Simulation summary

Formula & Symmetry & Case & Theory & Remark & A$_{iso}$(¹⁷⁷Hf) [MHz] & ¹⁷⁷Hf anisotropic hyperfine parameter b (A∥ = a + 2b) [MHz] \\
\hline
monoclinic HfO2 & P21/c & Si on Hf's site next to interstitial N, charge 0, spin 1/2, about C1 symmetry, nucleus: Hf with 7 O at 2.00 to 2.19 Å, 3.07 Å from the atom with the most spin & DFT-HSE06 & this charge is never the stable one; the isotropic part lacks core polarization & 19.8 & 2.51 \\